{"formula": "ZrCu4S4", "sg": "I-42m", "case": "(001) facet, 5.3 Å thick", "xc": "MS0", "remark": "doubtful: it includes the strain energy of another functional's geometry", "surface energy [J/m²]": 0.3}
{"formula": "Zn2Pt2Ti", "sg": "C2/m", "case": "(001) facet, 8.8 Å thick", "xc": "HSE06 hybrid DFT", "calculated band gap [eV]": 0.0}